Computed values

According to r2SCAN+rVV10 with HSE06 band edges, Pm-3m CsHgF3(110) on I-42d AgGaTe2(101) has a barrier height for holes going from CsHgF3 to AgGaTe2 of -1.99 eV and a barrier height for electrons going from AgGaTe2 to CsHgF3 of -0.72 eV.
According to r2SCAN+rVV10 with HSE06 band edges, the MgSe(100)/Ca2Ge(001) interface has a barrier height for holes going from MgSe to Ca2Ge of -2.14 eV and a barrier height for electrons going from Ca2Ge to MgSe of -0.29 eV.
At the r2SCAN+rVV10 with HSE06 band edges level, the HfS2(0001)/AgAlS2(110) interface shows a barrier height for holes going from HfS2 to AgAlS2 of 0.01 eV and a barrier height for electrons going from AgAlS2 to HfS2 of -1.33 eV.
According to r2SCAN+rVV10 with HSE06 band edges, the CdTe(110)/HgCdTe2(112) [zincblende (110)] interface, fit 3 (remark: not checked against measurements) has a barrier height for holes going from CdTe to HgCdTe2 of -0.21 eV and a barrier height for electrons going from HgCdTe2 to CdTe of 0.64 eV.
At the r2SCAN+rVV10 level, the InGaAs2(100) [zincblende (110)]/cubic CdSe(110) interface (remark: not checked against measurements) shows a barrier height for holes going from InGaAs2 to CdSe of 0.80 eV and a barrier height for electrons going from CdSe to InGaAs2 of 0.11 eV.
At the r2SCAN+rVV10 with HSE06 band edges level, Pnma Ca2Ge(100) on P63/mmc WSe2(0001) shows a barrier height for holes going from Ca2Ge to WSe2 of 1.31 eV and a barrier height for electrons going from WSe2 to Ca2Ge of 0.59 eV.
According to r2SCAN+rVV10 with HSE06 band edges, the InBr(010)/BaS(100) interface has a barrier height for holes going from InBr to BaS of 1.37 eV and a barrier height for electrons going from BaS to InBr of -0.39 eV.
According to r2SCAN+rVV10 with HSE06 band edges, the ferroelectric orthorhombic HfO2(100)/SiO2(001) [P4_12_12] interface has a barrier height for holes going from HfO2 to SiO2 of 1.60 eV and a barrier height for electrons going from SiO2 to HfO2 of 0.09 eV.